Relaxed structures from a DFT study of the Ga vacancy at the As core of the Lomer edge dislocation in GaAs (F-43m)

They can include metastable forms and reference structures, such as a clean host or a free molecule. Learned potentials proposed many of the starting structures, and made any amorphous part.

The defect in the dipole's cell (As280Ga279), relaxed in r2SCAN:
559
Lattice="19.9079 -20.1493 -2.0116 19.9108 20.1493 1.9971 0 0 16.0337" pbc="T T T"
Ga 19.952 -17.994 -0.018
As 22.053 -16.56 -0.015
As 18.105 -16.462 -0.001
Ga 24.449 -12.282 -0.013
Ga 16.557 -12.151 -0.012
Ga 20.463 -12.241 -0.011
Ga 12.637 -11.989 -0.012
As 26.521 -10.885 -0.012
As 18.54 -10.754 -0.012
As 22.471 -10.805 -0.012
As 10.617 -10.673 -0.005
As 14.642 -10.678 -0.01
Ga 8.619 -6.674 -0.001
Ga 12.604 -6.675 -0.008
Ga 16.514 -6.564 -0.011
Ga 20.391 -6.474 -0.011
Ga 24.411 -6.456 -0.011
Ga 28.509 -6.36 -0.012
Ga 32.565 -6.361 -0.012
As 10.611 -5.364 -0.005
As 6.709 -5.223 -0.001
As 14.513 -5.225 -0.008
As 18.37 -5.035 -0.009
As 22.336 -5.024 -0.01
As 26.381 -4.966 -0.011
As 34.657 -4.954 -0.011
As 30.531 -4.844 -0.012
Ga 9.396 -1.24 -0.006
Ga 11.829 -1.243 -0.003
Ga 5.55 -0.816 -0.002
Ga 15.678 -0.82 -0.007
Ga 1.524 -0.723 0
Ga 19.7 -0.739 -0.008
Ga 23.746 -0.692 -0.009
Ga 27.881 -0.593 -0.01
Ga 37.222 -0.615 -0.013
As 32.753 -1.91 1.792
Ga 32.273 2.556 1.832
Ga 35.989 2.229 1.92
As 19.525 -19.395 1.984
Ga 18.314 -15.079 2.002
Ga 22.269 -15.14 1.991
As 20.346 -13.657 1.997
As 24.356 -13.739 1.99
As 16.468 -13.525 1.991
Ga 18.549 -9.362 1.992
Ga 22.479 -9.36 1.993
Ga 26.519 -9.39 1.992
Ga 10.615 -9.334 1.998
Ga 14.64 -9.335 1.994
As 8.6 -8.015 2.002
As 12.627 -8.015 1.996
As 16.59 -7.932 1.994
As 20.485 -7.898 1.993
As 24.481 -7.922 1.992
As 28.518 -7.877 1.989
Ga 10.608 -4.034 2
Ga 6.831 -3.861 2.005
Ga 14.389 -3.863 1.994
Ga 18.172 -3.622 1.994
Ga 22.154 -3.59 1.994
Ga 26.273 -3.496 1.988
Ga 34.664 -3.455 1.99
Ga 30.693 -3.353 2.024
As 8.782 -2.516 1.996
As 12.438 -2.519 2.004
As 5.104 -2.21 2
As 16.116 -2.212 1.998
As 20.059 -2.144 1.996
As 24.077 -2.114 1.993
As 36.918 -2.099 1.968
As 28.27 -2.028 1.984
Ga 8.193 1.911 1.998
Ga 13.039 1.909 2.002
Ga 4.062 2.103 1.999
Ga 17.176 2.097 2
Ga 21.198 2.147 1.997
Ga 25.145 2.203 1.988
Ga 28.811 2.678 1.967
As 10.618 3.104 2
As 6.249 3.464 1.996
As 14.989 3.459 2.003
As 19.099 3.581 2.002
As 23.077 3.64 1.999
As 26.784 3.936 1.994
As 34.267 3.901 1.983
As 30.582 4.236 1.977
Ga 8.61 7.721 2
Ga 12.631 7.721 2.001
Ga 16.697 7.865 2.002
Ga 20.686 7.9 2.001
Ga 24.584 8.009 1.997
Ga 28.511 8.161 1.992
As 10.619 9.241 2
As 14.625 9.263 2.001
As 18.676 9.337 2.002
As 22.599 9.399 2.001
As 26.503 9.47 1.997
Ga 24.618 13.59 2
Ga 16.711 13.706 2
Ga 20.733 13.688 2
As 18.787 15.136 1.999
As 22.76 15.118 1.999
Ga 33.139 -0.724 3.9
As 35.384 0.841 3.942
Ga 19.931 -18.007 3.991
As 22.034 -16.567 3.992
As 18.055 -16.509 3.991
Ga 24.445 -12.284 3.995
Ga 16.552 -12.151 3.994
Ga 20.46 -12.243 4.001
Ga 12.636 -11.987 3.999
As 26.518 -10.887 3.995
As 18.537 -10.756 3.996
As 22.468 -10.806 3.998
As 10.616 -10.673 4.003
As 14.64 -10.677 3.999
Ga 8.619 -6.675 4.007
Ga 12.603 -6.675 4.001
Ga 16.513 -6.563 3.997
Ga 20.389 -6.474 3.998
Ga 24.406 -6.459 3.996
Ga 28.486 -6.387 4.002
Ga 32.571 -6.384 4.005
As 10.611 -5.365 4.004
As 6.71 -5.223 4.007
As 14.513 -5.225 4
As 18.369 -5.034 3.999
As 22.334 -5.024 3.998
As 26.376 -4.969 3.991
As 34.666 -4.971 3.981
As 30.516 -4.885 3.998
Ga 9.394 -1.239 4.002
Ga 11.828 -1.241 4.006
Ga 5.541 -0.817 4.005
Ga 15.68 -0.82 4.002
Ga 1.51 -0.732 4.001
Ga 19.704 -0.739 4
Ga 23.753 -0.696 3.994
Ga 37.257 -0.688 3.967
Ga 27.859 -0.629 3.973
As 7.742 0.525 3.999
As 13.483 0.523 4.007
As 3.663 0.697 4
As 17.561 0.693 4.004
As 21.598 0.748 4.001
As 25.64 0.822 3.996
As 31.79 1.338 3.963
As 29.301 1.35 3.983
Ga 10.618 4.636 4.004
Ga 6.412 4.91 4.002
Ga 14.824 4.907 4.006
Ga 18.877 5.006 4.005
Ga 22.849 5.052 4.002
Ga 26.682 5.302 3.995
Ga 34.365 5.276 3.97
Ga 30.544 5.543 3.971
As 8.587 6.21 4.003
As 12.65 6.209 4.004
As 16.79 6.405 4.006
As 20.811 6.475 4.006
As 24.667 6.634 4.002
As 28.534 6.823 3.991
As 32.539 6.836 3.993
Ga 10.622 10.751 4.006
Ga 14.626 10.76 4.005
Ga 18.66 10.789 4.005
Ga 22.585 10.794 4.004
Ga 26.499 10.816 4.001
As 16.659 12.227 4.001
As 24.548 12.219 4.003
As 12.625 12.271 4.003
As 20.649 12.257 4.003
Ga 22.952 16.535 4.003
Ga 18.941 16.587 3.995
As 21.062 18.011 3.995
As 19.525 -19.399 6.002
Ga 18.289 -15.108 6.001
Ga 22.259 -15.146 5.998
As 20.328 -13.674 5.998
As 24.348 -13.744 5.997
As 16.472 -13.519 6.002
Ga 18.546 -9.363 6
Ga 22.478 -9.359 5.999
Ga 26.512 -9.399 6.003
Ga 10.613 -9.335 6.008
Ga 14.639 -9.334 6.003
As 8.6 -8.016 6.011
As 12.626 -8.016 6.005
As 16.589 -7.931 6.002
As 20.483 -7.899 6.001
As 24.481 -7.923 6
As 28.512 -7.891 6.003
Ga 10.609 -4.034 6.008
Ga 6.832 -3.861 6.013
Ga 14.39 -3.863 6.003
Ga 18.173 -3.622 6.002
Ga 22.154 -3.592 6.002
Ga 26.255 -3.518 5.997
Ga 34.791 -3.532 5.992
Ga 30.552 -3.389 5.996
As 8.783 -2.516 6.005
As 12.438 -2.519 6.012
As 5.105 -2.21 6.009
As 16.117 -2.212 6.006
As 20.061 -2.144 6.005
As 24.078 -2.114 6.001
As 36.954 -2.107 5.988
As 28.247 -2.022 5.995
As 32.806 -2.026 5.997
Ga 8.185 1.909 6.005
Ga 13.038 1.908 6.01
Ga 4.048 2.098 6.006
Ga 17.177 2.096 6.008
Ga 21.199 2.145 6.005
Ga 25.143 2.2 6
Ga 35.9 2.178 5.96
Ga 28.803 2.673 5.986
Ga 32.261 2.655 5.974
As 10.615 3.102 6.008
As 6.239 3.461 6.003
As 14.989 3.458 6.011
As 19.1 3.58 6.01
As 23.077 3.639 6.008
As 26.779 3.935 6.001
As 34.276 3.931 5.993
As 30.536 4.273 5.995
Ga 8.606 7.718 6.008
Ga 12.631 7.718 6.009
Ga 16.699 7.863 6.01
Ga 20.688 7.899 6.009
Ga 24.585 8.008 6.006
Ga 28.513 8.156 5.995
As 10.617 9.236 6.007
As 14.626 9.26 6.008
As 18.678 9.336 6.009
As 22.6 9.399 6.009
As 26.505 9.467 6.003
Ga 24.619 13.589 6.009
Ga 16.726 13.692 6.005
Ga 20.736 13.687 6.005
As 18.791 15.137 5.999
As 22.763 15.118 6.006
Ga 19.931 -18.007 8.014
As 22.034 -16.567 8.002
As 18.055 -16.509 8.008
Ga 24.442 -12.288 8.001
Ga 16.552 -12.151 8.011
Ga 20.459 -12.244 7.997
Ga 12.635 -11.987 8.013
As 26.514 -10.894 8.003
As 18.537 -10.756 8.004
As 22.467 -10.807 8
As 10.616 -10.673 8.013
As 14.64 -10.677 8.007
Ga 8.62 -6.675 8.015
Ga 12.604 -6.675 8.009
Ga 16.514 -6.563 8.006
Ga 20.389 -6.475 8.005
Ga 24.403 -6.464 8.005
Ga 28.481 -6.39 8.005
Ga 32.574 -6.392 8.005
As 10.611 -5.365 8.012
As 6.711 -5.223 8.016
As 14.513 -5.224 8.008
As 18.369 -5.034 8.007
As 22.334 -5.024 8.007
As 26.374 -4.972 8.006
As 34.677 -4.98 8.006
As 30.523 -4.873 8.005
Ga 9.393 -1.239 8.011
Ga 11.828 -1.241 8.014
Ga 5.54 -0.818 8.014
Ga 15.68 -0.82 8.01
Ga 1.511 -0.737 8.016
Ga 19.705 -0.74 8.009
Ga 23.752 -0.699 8.008
Ga 37.278 -0.704 8.003
Ga 27.852 -0.632 8.007
Ga 33.204 -0.64 8.005
As 7.74 0.524 8.008
As 13.483 0.523 8.015
As 3.659 0.696 8.01
As 17.562 0.693 8.013
As 21.599 0.747 8.011
As 25.64 0.821 8.009
As 35.402 0.829 8.001
As 31.773 1.349 8.005
As 29.287 1.352 8.005
Ga 10.616 4.634 8.012
Ga 6.406 4.907 8.009
Ga 14.824 4.905 8.014
Ga 18.879 5.004 8.013
Ga 22.849 5.051 8.012
Ga 26.683 5.299 8.008
Ga 34.373 5.289 8.002
Ga 30.533 5.561 8.005
As 8.582 6.206 8.011
As 12.65 6.205 8.012
As 16.792 6.403 8.014
As 20.811 6.474 8.014
As 24.668 6.633 8.011
As 28.524 6.834 8.007
As 32.537 6.836 8.003
Ga 10.619 10.739 8.015
Ga 14.632 10.75 8.015
Ga 18.665 10.784 8.014
Ga 22.586 10.795 8.012
Ga 26.502 10.811 8.01
As 16.664 12.22 8.01
As 24.551 12.216 8.011
As 12.627 12.257 8.014
As 20.65 12.257 8.011
Ga 22.956 16.532 8.01
Ga 18.969 16.564 8.006
As 21.067 18.01 8.005
As 19.525 -19.395 10.02
Ga 18.313 -15.079 10
Ga 22.268 -15.141 10.007
As 20.345 -13.657 9.999
As 24.354 -13.741 10.006
As 16.467 -13.524 10.013
Ga 18.548 -9.363 10.008
Ga 22.477 -9.362 10.006
Ga 26.512 -9.4 10.005
Ga 10.614 -9.334 10.018
Ga 14.639 -9.335 10.013
As 8.6 -8.016 10.019
As 12.626 -8.015 10.013
As 16.589 -7.932 10.01
As 20.484 -7.898 10.009
As 24.479 -7.925 10.009
As 28.511 -7.891 10.007
Ga 10.61 -4.034 10.016
Ga 6.832 -3.861 10.022
Ga 14.39 -3.863 10.011
Ga 18.173 -3.622 10.011
Ga 22.154 -3.593 10.012
Ga 26.254 -3.518 10.015
Ga 34.791 -3.531 10.019
Ga 30.551 -3.389 10.014
As 8.783 -2.516 10.013
As 12.438 -2.518 10.02
As 5.105 -2.21 10.018
As 16.117 -2.212 10.015
As 20.061 -2.144 10.014
As 24.078 -2.114 10.014
As 36.954 -2.107 10.019
As 28.247 -2.023 10.018
As 32.806 -2.026 10.013
Ga 8.185 1.909 10.014
Ga 13.038 1.908 10.018
Ga 4.048 2.098 10.017
Ga 17.177 2.096 10.016
Ga 21.199 2.145 10.015
Ga 25.142 2.2 10.018
Ga 35.9 2.179 10.042
Ga 28.803 2.673 10.024
Ga 32.261 2.656 10.037
As 10.615 3.102 10.016
As 6.239 3.461 10.012
As 14.989 3.457 10.02
As 19.101 3.58 10.019
As 23.077 3.639 10.017
As 26.779 3.935 10.014
As 34.276 3.932 10.011
As 30.536 4.274 10.015
Ga 8.605 7.713 10.015
Ga 12.631 7.713 10.017
Ga 16.701 7.859 10.018
Ga 20.689 7.898 10.018
Ga 24.584 8.009 10.015
Ga 28.513 8.156 10.018
As 10.617 9.23 10.016
As 14.628 9.254 10.017
As 18.679 9.334 10.019
As 22.599 9.4 10.017
As 26.505 9.467 10.016
Ga 24.62 13.588 10.016
Ga 16.738 13.679 10.017
Ga 20.741 13.682 10.017
As 18.797 15.133 10.016
As 22.764 15.118 10.015
Ga 19.952 -17.994 12.024
As 22.052 -16.56 12.01
As 18.105 -16.462 12
Ga 24.447 -12.283 12.011
Ga 16.557 -12.151 12.017
Ga 20.462 -12.241 12.009
Ga 12.637 -11.989 12.025
As 26.52 -10.886 12.014
As 18.54 -10.754 12.012
As 22.471 -10.805 12.01
As 10.617 -10.673 12.021
As 14.642 -10.678 12.016
Ga 8.619 -6.675 12.024
Ga 12.604 -6.675 12.018
Ga 16.514 -6.564 12.014
Ga 20.39 -6.475 12.014
Ga 24.405 -6.46 12.015
Ga 28.484 -6.389 12.008
Ga 32.57 -6.384 12.006
As 10.611 -5.365 12.02
As 6.71 -5.223 12.024
As 14.513 -5.225 12.016
As 18.369 -5.035 12.016
As 22.334 -5.024 12.016
As 26.375 -4.971 12.02
As 34.665 -4.969 12.031
As 30.515 -4.886 12.012
Ga 9.394 -1.24 12.019
Ga 11.828 -1.241 12.023
Ga 5.542 -0.817 12.024
Ga 15.68 -0.82 12.019
Ga 1.51 -0.732 12.032
Ga 19.704 -0.74 12.018
Ga 23.753 -0.696 12.021
Ga 37.256 -0.687 12.04
Ga 27.858 -0.628 12.04
As 7.742 0.525 12.018
As 13.483 0.523 12.024
As 3.662 0.697 12.021
As 17.561 0.693 12.022
As 21.598 0.748 12.02
As 25.64 0.821 12.022
As 31.791 1.34 12.048
As 29.302 1.35 12.027
Ga 10.618 4.634 12.02
Ga 6.411 4.909 12.018
Ga 14.824 4.905 12.023
Ga 18.878 5.004 12.023
Ga 22.849 5.051 12.022
Ga 26.682 5.302 12.02
Ga 34.364 5.277 12.035
Ga 30.544 5.543 12.039
As 8.585 6.208 12.02
As 12.65 6.206 12.022
As 16.791 6.403 12.024
As 20.811 6.475 12.023
As 24.667 6.635 12.019
As 28.534 6.823 12.023
As 32.538 6.837 12.014
Ga 10.618 10.739 12.019
Ga 14.632 10.75 12.02
Ga 18.664 10.784 12.023
Ga 22.586 10.794 12.022
Ga 26.499 10.815 12.019
As 16.663 12.221 12.025
As 24.548 12.219 12.02
As 12.627 12.257 12.02
As 20.649 12.257 12.023
Ga 22.957 16.532 12.021
Ga 18.969 16.565 12.026
As 21.068 18.01 12.02
Ga 33.139 -0.722 12.109
As 35.385 0.843 12.06
As 19.545 -19.391 14.019
Ga 18.319 -15.076 14.018
Ga 22.274 -15.138 14.016
As 20.35 -13.654 14.015
As 24.359 -13.737 14.015
As 16.472 -13.522 14.019
Ga 18.55 -9.363 14.017
Ga 22.479 -9.36 14.017
Ga 26.519 -9.39 14.018
Ga 10.614 -9.334 14.025
Ga 14.64 -9.335 14.02
As 8.6 -8.015 14.028
As 12.627 -8.016 14.022
As 16.59 -7.932 14.018
As 20.485 -7.898 14.018
As 24.481 -7.922 14.019
As 28.518 -7.877 14.021
Ga 10.609 -4.034 14.025
Ga 6.832 -3.861 14.03
Ga 14.39 -3.863 14.019
Ga 18.172 -3.622 14.02
Ga 22.154 -3.59 14.02
Ga 26.272 -3.497 14.023
Ga 34.666 -3.453 14.023
Ga 30.69 -3.353 13.985
As 8.783 -2.516 14.022
As 12.438 -2.519 14.028
As 5.104 -2.21 14.027
As 16.116 -2.212 14.024
As 20.059 -2.144 14.023
As 24.077 -2.115 14.023
As 36.919 -2.098 14.038
As 28.269 -2.028 14.029
Ga 8.193 1.91 14.023
Ga 13.039 1.908 14.027
Ga 4.062 2.102 14.025
Ga 17.176 2.097 14.025
Ga 21.198 2.147 14.024
Ga 25.145 2.203 14.03
Ga 28.811 2.678 14.043
As 10.618 3.103 14.025
As 6.249 3.464 14.021
As 14.989 3.458 14.029
As 19.099 3.581 14.028
As 23.078 3.64 14.025
As 26.784 3.936 14.021
As 34.267 3.902 14.021
As 30.582 4.236 14.033
Ga 8.608 7.718 14.024
Ga 12.631 7.718 14.025
Ga 16.699 7.863 14.027
Ga 20.687 7.899 14.027
Ga 24.584 8.009 14.024
Ga 28.511 8.161 14.022
As 10.618 9.236 14.026
As 14.626 9.26 14.027
As 18.677 9.336 14.028
As 22.599 9.399 14.026
As 26.503 9.471 14.023
Ga 24.619 13.589 14.025
Ga 16.725 13.693 14.029
Ga 20.736 13.686 14.029
As 18.791 15.137 14.033
As 22.762 15.118 14.025
Ga 35.989 2.231 14.083
As 32.752 -1.91 14.215
Ga 32.273 2.557 14.18
As 7.748 0.526 16.026
As 13.482 0.523 16.033
As 3.676 0.7 16.028
As 17.558 0.693 16.03
As 21.592 0.748 16.028
As 25.634 0.817 16.026
As 35.379 0.912 16.017
As 31.832 0.993 16.022
As 29.343 1.353 16.021
Ga 10.62 4.636 16.029
Ga 6.415 4.911 16.027
Ga 14.824 4.907 16.031
Ga 18.877 5.006 16.031
Ga 22.847 5.053 16.029
Ga 26.681 5.302 16.024
Ga 34.376 5.271 16.019
Ga 30.532 5.547 16.022
As 8.588 6.211 16.029
As 12.651 6.209 16.031
As 16.79 6.406 16.032
As 20.81 6.476 16.032
As 24.666 6.634 16.027
As 28.527 6.83 16.024
As 32.54 6.828 16.02
Ga 10.622 10.751 16.028
Ga 14.626 10.76 16.029
Ga 18.66 10.789 16.032
Ga 22.585 10.794 16.03
Ga 26.499 10.815 16.027
As 16.659 12.227 16.033
As 24.548 12.219 16.029
As 12.625 12.271 16.031
As 20.648 12.257 16.031
Ga 22.952 16.535 16.03
Ga 18.942 16.586 16.037
As 21.062 18.012 16.031
